First-principles data

We ran HSEsol on tetragonal Y10CdAg (space group No. 139) and found that its calculated bandgap energy is 0.0 eV.
We ran MACE-MPA-0 (machine-learned potential) on tetragonal TiNi2Si2 (space group No. 129) and found that its compression modulus is 154 GPa.
We ran N12 on the (110) face of monoclinic Li2UBr6 (space group No. 12) (d_slab = 11.3 Å) (remark: doubtful: the cells may be in different spin or electronic states, so their differences needn't come from the stated change) and found that its calculated bandgap energy is 0.4 eV.
We ran DFT-r2SCAN on monoclinic SrCaCo4Ga2B2 (space group No. 5) and found that its mean atomic volume is 15 Å3/atom.
When C incorporated on the O sublattice (C_O) in pyrite-type lead dioxide (space group No. 205) (1 of 16 replaced) is calculated with DFT-r2SCAN, the ΔE_sub is 3.5 eV.
We ran DFT-r2SCAN on Fe incorporated on the Co sublattice (Fe_Co) in tetragonal magnesium cobalt hydride (1 of 8 replaced) and found that its total spin moment per cell is 1 μB and its highest spin moment of any atom is 0.508 μB.
We ran DFT-PBEsol on In incorporated on the Ga sublattice (In_Ga) (site 1 of 4) in rhombohedral ordered GaP0.25Sb0.75 (space group No. 160) (1 of 16 replaced) and found that its ΔE_sub is 0.5 eV.
When monoclinic Sc2Zr2SeS5 (space group No. 6) is calculated with DFT-PBEsol, the mean atomic volume is 21 Å3/atom.
We ran vdW-DF2 on Ti incorporated on the Pt sublattice (Ti_Pt) (next to 2 Cu and 10 Pt) in cubic Pt7Cu (space group No. 225) (1 of 28 replaced) and found that its DOS within ~0.4 eV of E_F is 1.000 states/eV per atom.
We ran DFT-r2SCAN on Pd substituting for Ni in La4Pt3Ni (space group Pmm2) (1 in 4) and found that its ΔE_sub is -1.3 eV.
When a neutral missing Zn atom (v_Zn) (site 1 of 2) in monoclinic CaPt2Zn (space group No. 12) (36-atom cell, μ_i = μ_i(pure element)) is calculated with DFT-r2SCAN, the formation energy E_f is 2.0 eV.
We ran WC on the (001) surface of CsAlSe2 (space group C2/c) (22.2 Å film) and found that its E_vac − E_VBM is 5.0 eV.